DFT results

an extra S atom in amorphous Ti35Si22N43, in one cell, at the most stable site, with nearby atoms Ti 2.43, Ti 2.55, Ti 2.58, Ti 2.61 Å away by DFT-r2SCAN (remark: a learned potential made the glass) -> Bader charge on S -1.18 e, estimated partial volume per S atom 2.3 Å³, maximum host-atom displacement (N atom) 1.16 angstrom
molybdenite (molybdenum disulfide) in No. 194, F_S–Re_Mo complex, 2H polytype, experimental lattice constants, charge state 0 by DFT-r2SCAN -> Bader partial charge q on one sulfur atom lying 2.3 Å from the defect center -0.62 e, q_Bader(Mo) averaged over 2 atoms 2.3 Å from the defect center 1.37 e, q_Bader(S) averaged over 2 atoms 2.6 Å from the defect center -0.60 e, Bader partial charge q on one sulfur atom lying 3.3 Å from the defect center -0.64 e, q_Bader(Mo) averaged over 2 atoms 3.4 Å from the defect center 1.27 e, q_Bader(S) averaged over 2 atoms 3.5 Å from the defect center -0.57 e
Si(100)-(2×1):H,OH with one of each on every dimer and all OH along the same edge of the row, S atom (in Cl2S, which has no bond to the surface; bonded to 2 Cl) of reacted SOCl2 (split into Cl2S (with no bond to the surface) and O (on Si)), 0.85 nm⁻² coverage by r2SCAN on r2SCAN+rVV10 geometries (remark: the surface is metastable, as it has a lower form; other products may be lower) -> Q_Bader of S (ground state) 0.47 e
bare Al(111), S atom (in F3S, which has no bond to the surface; bonded to 3 F) of reacted SF6 (split into F3S (with no bond to the surface) and 3 × F (on Al)), coverage 0.91 per nm² by r2SCAN on r2SCAN+rVV10 geometries (remark: other products may be lower; a charge-transfer final state, so the main line may lie higher) -> Bader charge of S with the core hole (hole charge included) 1.37 e, increase in the adsorbate's Bader electron population with the core hole (an overestimate of the charge transfer) 1.05
one sulfur atom introduced into the amorphous W2N structure, in one cell, at the most stable site, with nearby atoms W 2.37, W 2.40, W 2.44, W 2.54, W 2.55, N 2.61, N 2.63, W 2.71 Å away by DFT-r2SCAN (remark: a most stable site has a host atom moved to another place, and a lower one may have been missed; a learned potential made the glass) -> Bader charge on S -0.97 e, estimated partial volume per S atom 13.1 Å³, maximum host-atom displacement (N atom) 2.50 angstrom